Simulation summary

hexagonal Pd₂Ge, aluminum dopant on a palladium site (4-fold site), 16.7% Al doping by r2SCAN+SOC => density of states within about 0.4 eV of the Fermi level 0.404 states/eV per atom
CuO (space group P4₂/mmc, no. 131), lead dopant on a copper site, 25% Pb doping by GGA-PBEsol => density of states within about 0.4 eV of the Fermi level 0.470 states/eV per atom
ScZrS₃ (space group P-6c2, no. 188) by mBEEF => density of states within about 0.4 eV of the Fermi level 0.251 states/eV per atom
Mg₁₄NbBi (space group P-6m2, no. 187), neutral magnesium-site vacancy (next to 1 Bi, 10 Mg and 1 Nb), periodic cell with 48 atoms by r²SCAN => density of states within about 0.4 eV of the Fermi level 0.459 states/eV per atom
TaNbN (space group P-3m1), neutral H interstitial, 24-atom cell by HSE => density of states within about 0.4 eV of the Fermi level 0.349 states/eV per atom
ordered IrGa₀.₂Al₀.₈ (space group P4/mmm, no. 123), neutral antisite gallium on the aluminum sublattice (site 2 of 2), periodic cell with 40 atoms by GGA-PBEsol => density of states within about 0.4 eV of the Fermi level 0.391 states/eV per atom
HfCdGa₂ (space group C2/m, no. 12) by r²SCAN => density of states within about 0.4 eV of the Fermi level 0.297 states/eV per atom
La₃Pd₈Cu (space group Cm, no. 8), neutral palladium-site vacancy (site 1 of 4), periodic cell with 36 atoms by HSE => density of states within about 0.4 eV of the Fermi level 0.308 states/eV per atom